- Cu4Ag4Ge (I4/mmm): MACE-MPA-0 (machine-learned potential) (remark: without LO-TO splitting) top optical phonon 178 cm⁻¹
- La2PtCuZn4 (No. 38): PET-MAD-S 1.6 (machine-learned potential) (remark: without LO-TO splitting) top optical phonon 170 cm⁻¹
- In5N4Sb (R3m): DFT-PBEsol (remark: without LO-TO splitting) top optical phonon 579 cm⁻¹
- Hf2Mn3Ir (R-3m): DFT-r2SCAN (remark: not the ground state; without LO-TO splitting) top optical phonon 367 cm⁻¹